B3LYP-D4/C-PCM predicts that the third transition state in the aqueous cleavage of the Si-N bond of SiF3-NHSiH3 (a cluster model of silicon nitride) by water (helped by acetic acid) (3 further explicit waters, etchant at 1 mol/L, associative path; at this point: 2 H transfers) has a Si–N distance to the leaving group of 1.797 Å and an imaginary frequency (absolute value) of 1016 1/cm.

B3LYP-D4/C-PCM gives the fourth intermediate in the aqueous cleavage of the Si-N bond of Si(OH)-NH at a corner of the cage Si4(NH)6, whose other corners bear H (a cluster model of silicon nitride) by water (helped by H3PO4) (3 further explicit waters, etchant at 1 mol/L, associative path; at this point: adduct) a Si–N distance to the leaving group of 2.113 Å.

B3LYP-D4/C-PCM predicts that the fourth transition state in the aqueous cleavage of the Si-N bond of Si(NH2)2-NH in the ring Si(NH2)2NH(SiH2NH)2 (a cluster model of silicon nitride) by OH⁻ (3 further explicit waters, etchant at 1 mol/L, associative path; at this point: Si-N breaks and 2 H transfers) has a Si–N distance to the leaving group of 2.128 Å and an imaginary frequency (absolute value) of 479 1/cm.

B3LYP-D4/C-PCM predicts that the second transition state in the aqueous cleavage of the Si-N bond of Si(NH2)2(OH)-NHSiH3 (a cluster model of silicon nitride) by acid hydrolysis with H3O⁺ (3 further explicit waters, etchant at 1 mol/L, associative path; at this point: 3 H transfers) has a Si–N distance to the leaving group of 1.735 Å and an imaginary frequency (absolute value) of 742 1/cm.